Simulation summary

With derived from G0W0 from r2SCAN, we obtain for rhombohedral GaGeSe (space group R-3m, No. 166) (start: r²SCAN) a computed absolute difference between the G0W0 band gap and 1.7 eV of 0.38 eV.

With derived from G0W0 from r2SCAN, we obtain for RbGeI3 (space group R3c) (start: r²SCAN) a computed absolute difference between the G0W0 band gap and 1.7 eV of 0.01 eV.

Calculations on CsGeBr3 (space group P4mm) (start: r²SCAN) with derived from G0W0 from r2SCAN yield a computed absolute difference between the G0W0 band gap and 1.7 eV of 0.18 eV.

With derived from G0W0 from r2SCAN, we obtain for orthorhombic ordered W0.5Mo0.5Se2 (space group Pmm2, No. 25) (start: r²SCAN) a computed absolute difference between the G0W0 band gap and 1.7 eV of 0.12 eV.